DFT results

crystal & space group & functional & energy relative to the P3m1 structure [meV/atom] \\
\hline
MgS & F-43m & PET-OMAD-S (machine-learned potential) & 1.85 \\